Calculations on a V_N–F pair near the SiO2/GaN heterointerface on the polar faces (5.9 Å into the GaN from interface 2, the N face, (000-1), of GaN against SiO2) with r2SCAN (remark: one site in one model; shallow levels aren't counted) yield a thermodynamically stable charge state for EF at the GaN valence band maximum of 2 e and a thermodynamically stable charge state at EF = E_CBM in GaN of 0.00 e.
Calculations on Si on Ga's site with added H near the interface of Al2O3 on GaN(0001) (0.9 Å into the GaN from interface 1, the Ga face, (0001), of GaN against Al2O3) with HISS (remark: one site in one model; shallow levels aren't counted; the passivant doesn't stay bonded at the defect) yield a thermodynamically stable charge state for EF at the GaN valence band maximum of 2 e and a thermodynamically stable charge state at EF = E_CBM in GaN of 0.00 e.